| Formula | Symmetry | System | Functional | Energy relative to the unstrained cell [meV/atom] | Mean in-plane stress, positive in tension [GPa] |
|---|---|---|---|---|---|
| rhombohedral ordered ScAs$_{0.5}$Sb$_{0.5}$ | R$\bar{3}$m, no. 166 | biaxial ε$_{∥}$ = +1.5%, (10$\bar{1}$0) plane | PET-OMAD-S (machine-learned potential) | 3.621 | 1.770 |